Compound & System & Theory & Remark & Barrier height ΔE‡ above the adsorbed pre-reaction complex [eV] & Relative TS energy (separated reactants = 0) [eV] & Reverse activation barrier [eV] & ΔE‡_overall (maximum of E$_{j}$ − E$_{i}$ with state j after state i) [eV] \\
\hline
bare α-quartz SiO$_{2}$(0001) closed by siloxane bridges & etch step (*O)2SiF2 + HCl(g) → (*O)SiClF2 + *OH (HCl breaking the Si-O back bond; once the site has reacted with 2 HF), periodic slab with a lateral area of 1.44 nm² & RPBE//r²SCAN+rVV10 & r2SCAN+rVV10 missed its lab check on barriers & 1.40 & 1.47 & 1.00 & 1.47 \\